Task: estimate the r2SCAN+U result for NiNbSbO6 (space group P-421m).
Answer: formation energy -2.1 eV/atom

Q: What does r2SCAN+rVV10 give for K2NaSbSeS3 (space group Cmc21)?
A: The formation energy is -1.0 eV/atom.

Q: What does DFT (r2SCAN) give for MgGa2SnN4 (space group I-42m)?
A: The formation energy is -0.5 eV/atom.

Q: What does hybrid DFT (HSE06) give for LiZrNiIn (space group F-43m)?
A: The formation energy is -0.5 eV/atom.